Simulation summary

At the PBE0-D3(BJ)/SMD//B3LYP-D4 with no outer waters level, C2H7NO binding to [Fe(C2H7NO)(H2O)5]³⁺ in water (giving [Fe(C2H8NO)2(OH)2(H2O)2]³⁺ + H2O) (ligand, in any protonation state: ethanolamine) (remark: the same calculation in ωB97M-V/SMD missed its lab check; the method's mean absolute error on like measurements is 8.8 log units) shows a log₁₀ K_bind (25 °C) of 9.1.
According to ωB97M-V/SMD//B3LYP-D4 with no outer waters, C2H4NO2⁻ binding to [In(H2O)6]³⁺ in water to give [In(C2H4NO2)(H2O)4]²⁺ with release of 2 H2O (ligand, in any protonation state: glycinate) (remark: this method missed its lab check; the method's mean absolute error on like measurements is 8.1 log units) has a log₁₀ K_bind (25 °C) of 19.6 and a standard Gibbs energy of reaction (ΔrG°) at 25 °C of -112.1 kJ mol⁻¹.